DFT results

Compound; Symmetry; Case; Method; net magnetization [Bohr magnetons per atom]
Al1 B4 Mn2 W1; Pmmm; using the CrMn₂AlB₄ cell parameters; OFR2; 0.2
Cu1 In2 O6 Pt1; R3; -; r2SCAN; 0.1
Hf2 O5 Ti1; Cmc2₁; P = 2 GPa; HSE06; 0.2
Co8 Cu4 Si1 Sn3; R3̄m; -; r2SCAN; 0.5